Task: estimate the HSE06 result for Al5In2As6Sb (R3m).
Answer: calculated band gap 0.36 eV

Task: estimate the HSE06 result for Zn2HgTe3 (P1) (+1.2% uniaxial strain along [001]).
Answer: calculated smallest direct gap 0.787 eV, energy relative to the unstrained cell 0.705 meV/atom and uniaxial stress, positive in tension 0.699 GPa

Task: estimate the AM05 result for VMoNi8 (P4/m) (+0.8% uniaxial strain along [100]).
Answer: density of states within about 0.2 eV of the Fermi level 1.179 states/eV per atom

Task: estimate the HSE06 result for hafnium tin nitride (HfSn5N8) (R-3m).
Answer: calculated smallest direct gap 1.825 eV